Within r2SCAN, a-InGaZnO4 + 1 H2O (incorporated molecularly or as 2 OH) (at a site beside a void where it rests at charge 0 as two hydroxyls, with O bonded to Zn at 1.92 Å, In at 2.11 Å, Zn at 2.24 Å, and O bonded to Ga at 1.96 Å, Zn at 2.17 Å, Ga at 2.20 Å, Fermi level at the conduction band minimum, against water vapour) (remark: a learned potential made the glass; not checked against measurements, and a related check on crystals missed; without dispersion; one site in one model) is found to have a formation energy (charge 0) of -1.18 eV.
Within rev-vdW-DF2, CC(O)O_ads on iridium (111) (remark: this method missed its lab check) is found to have a formation energy (against CH4(g), H2O(g) and H2(g)) of 3.41 eV.
interstitial O2 in an amorphous In–Ga–Zn oxide with atomic ratio In:Ga:Zn = 1:3:2 (EF at the conduction band minimum, O2 gas reservoir, average for sites adjoining voids) was studied in HSE06 (relaxed in HSE06) (remark: a learned potential made the glass; not checked against measurements, and a related check on crystals missed; without dispersion), where its formation energy (charge 0) equals 1.06 eV, its formation energy (charge -1) equals 0.25 eV and its formation energy (charge -2) equals -0.43 eV.
an interstitial N2 molecule in amorphous In-Ga-Zn oxide (In:Ga:Zn = 2:3:1) (at a site beside a void where it rests at charge 0 as an N2 molecule, with N bonded to no metal, and N bonded to no metal, Fermi level at the conduction band minimum, against N2 gas) was studied in r2SCAN (remark: a learned potential made the glass; not checked against measurements; without dispersion; one site in one model), where its formation energy (charge 0) equals 1.08 eV.
interstitial H near the interface of amorphous Al2O3 on amorphous InGa3Zn2O8 (5.5 Å into the amorphous InGa3Zn2O8 from interface 2, bonded to 1 O at charge +1, bonded to 2 Ga at charge -1, Fermi level at the VBM of amorphous InGa3Zn2O8, against H2 molecules) was studied in HSE06 (remark: one site in one model; not checked against measurements), where its formation energy (charge +1) equals -3.38 eV, its formation energy (charge 0) equals 2.31 eV and its formation energy (charge -1) equals 3.86 eV.
Within HSE06, interstitial C near the interface of SiO2 on 4H-SiC(1-100) (3.9 Å into the 4H-SiC from interface 1, bonded to 1 C + 2 Si at charge +2, bonded to 1 C + 3 Si at charge -2, Fermi level at the VBM of 4H-SiC, against graphite) (remark: one site in one model; not checked against measurements) is found to have a formation energy (charge +2) of 3.69 eV, a formation energy (charge +1) of 4.50 eV, a formation energy (charge 0) of 5.88 eV, a formation energy (charge -1) of 8.38 eV and a formation energy (charge -2) of 11.27 eV.
Within optB88-vdW//rev-vdW-DF2, CH2NCH2 adsorbed on the N/Ti-terminated TiN(100) surface (remark: the same calculation in rev-vdW-DF2 missed its lab check) is found to have a formation energy (against CH4(g), NH3(g) and H2(g)) of 2.47 eV.
Within r2SCAN+rVV10//rev-vdW-DF2, CHOH on F-precovered Mo(110) (7.1 F/nm²) (slab cell with a surface area of 1.12 nm²) (remark: the same calculation in rev-vdW-DF2 missed its lab check on clean surfaces; the layer rearranges into a higher form than its reference, and a lower one may exist) is found to have a formation energy (against CH4(g), H2O(g) and H2(g)) of 1.18 eV.
CH2NH2_ads on nickel (111) was studied in optB88-vdW//rev-vdW-DF2 (remark: the same calculation in rev-vdW-DF2 missed its lab check), where its formation energy (against CH4(g), NH3(g) and H2(g)) equals 0.50 eV.
Within optB88-vdW//rev-vdW-DF2, CH3CH2C adsorbed on Al-terminated Al3Ta(110) (remark: the same calculation in rev-vdW-DF2 missed its lab check) is found to have a formation energy (against CH4(g) and H2(g)) of 2.49 eV.
interstitial H near the interface of amorphous Al2O3 on amorphous InGaZn4O7 (0.8 Å into the amorphous Al2O3 from interface 1, bonded to 1 O at charge +1, bonded to 1 Ga at charge -1, Fermi level at the VBM of amorphous InGaZn4O7, against H2 molecules) was studied in r2SCAN (remark: one site in one model; not checked against measurements), where its formation energy (charge +1) equals -1.73 eV.
CHC on the Si-terminated (110) surface of Mo5Si3 was studied in r2SCAN+rVV10//rev-vdW-DF2 (remark: the same calculation in rev-vdW-DF2 missed its lab check), where its formation energy (against CH4(g) and H2(g)) equals 3.09 eV.
Within HSE06, the chlorine-on-oxygen substitutional defect in amorphous indium-gallium-zinc oxide (In:Ga:Zn molar ratio of 1:1:4) (in place of an O atom that was bonded to Ga at 1.85 and 1.85 Å and Zn at 1.92 Å, Fermi level at the bottom of the conduction band, with 1/2 Cl2 and 1/2 O2 as references) (remark: a learned potential made the glass; not checked against measurements; one site in one model) is found to have a formation energy (charge +1) of 2.44 eV.
Within DD-PBE0, interstitial N2 in an amorphous In–Ga–Zn oxide with atomic ratio In:Ga:Zn = 10:1:1 (cavity-adjacent position occupied in the 0 charge state by molecular N2, both N atoms uncoordinated by metal, εF at the CBM, chemical potential taken from N2 gas) (remark: a learned potential made the glass; not checked against measurements; without dispersion; one site in one model) is found to have a formation energy (charge 0) of 1.48 eV.
CH2N adsorbed on Si-terminated Mo3Si(110) was studied in r2SCAN+rVV10//rev-vdW-DF2 (remark: the same calculation in rev-vdW-DF2 missed its lab check), where its formation energy (against CH4(g), NH3(g) and H2(g)) equals 1.26 eV.
amorphous indium gallium oxide (In:Ga = 2:1 in atomic ratio) with interstitial hydrogen (mean over sites, EF = E_CBM, vs. ½H2) was studied in DD-PBE0 (remark: a learned potential made the glass; not checked against measurements), where its formation energy (charge +1) equals -0.62 eV and its formation energy (charge -1, counting only the hydride at -1) equals 1.00 eV.
missing O atom near the interface of amorphous Al2O3 with amorphous InGaZnO4 (6.4 Å from interface 1 in a-InGaZnO4, coordinated by 2 In and 2 Zn, EF at the a-InGaZnO4 VBM, chemical potential referenced to O2 molecules) was studied in HSE06 (remark: one site in one model; the defect moves or rebonds away from this site; not converged with the cell's size; a lower structure may be missing; not checked against measurements), where its formation energy (charge +2) equals -2.91 eV.
interstitial F in amorphous In-Ga-Zn oxide (In:Ga:Zn = 1:3:6) (at a site where it rests at charge -1 as a fluoride ion, with F bonded to Ga at 1.99 Å, Zn at 2.00 Å, Fermi level at the conduction band minimum, against ½F2) was studied in HISS (remark: a learned potential made the glass; not checked against measurements; one site in one model), where its formation energy (charge -1) equals -3.82 eV.
Within HISS, amorphous indium gallium oxide (In:Ga = 1:1 in atomic ratio) with interstitial oxygen (at a site where it rests at charge 0 as a peroxide ion, with O bonded to Ga at 1.96 Å, Ga at 2.01 Å, and O bonded to Ga at 1.89 Å, Fermi level at the conduction band minimum, against ½O2) (remark: a learned potential made the glass; not checked against measurements, and a related check on crystals missed; a single hole may be bound too weakly; one site in one model) is found to have a formation energy (charge -1) of 0.06 eV.
Al(N(CH3)2)F adsorbed on Al-terminated γ-TiAl(110) was studied in optB88-vdW//rev-vdW-DF2 (remark: the same calculation in rev-vdW-DF2 missed its lab check), where its formation energy (against Al(s), CH4(g), NH3(g), HF(g) and H2(g)) equals -1.79 eV.
Within RPBE//rev-vdW-DF2, SiCH3 adsorbed on Ni-terminated δ-Ni2Si(100) (axes b < a < c) (remark: the same calculation in rev-vdW-DF2 missed its lab check) is found to have a formation energy (against CH4(g), SiH4(g) and H2(g)) of -0.28 eV.
Within RPBE//rev-vdW-DF2, CH3CHCH_ads on tungsten (110) (remark: the same calculation in rev-vdW-DF2 missed its lab check; some starts fell apart, so it may be short-lived) is found to have a formation energy (against CH4(g) and H2(g)) of 2.17 eV.
surface-bound CH2N on aluminum-terminated θ-CuAl2(001) was studied in optB88-vdW//rev-vdW-DF2 (remark: the same calculation in rev-vdW-DF2 missed its lab check), where its formation energy (against CH4(g), NH3(g) and H2(g)) equals 0.35 eV.
Within r2SCAN, interstitial O2 in amorphous In-Zn-O (In:Zn = 2:1) (at a site beside a void where it rests at charge 0 as a triplet O2 molecule, with O bonded to Zn at 2.18 Å, In at 2.62 Å, and O bonded to In at 2.59 Å, Fermi level at the conduction band minimum, against O2 gas) (remark: a learned potential made the glass; not checked against measurements, and a related check on crystals missed; without dispersion; one site in one model; includes a lasting rearrangement of the glass) is found to have a formation energy (charge -1) of 0.95 eV.